2L MoSi2N4 (parallel, AbBcBbA BcCaCcB) (under +2% biaxial strain, stacking listed bottom to top, anions in uppercase) was studied in HSE06 on r2SCAN+rVV10 geometries (remark: not checked against measurements), where its mean on-site electrostatic potential of the top layer with respect to that of the bottom layer equals 153.3 mV.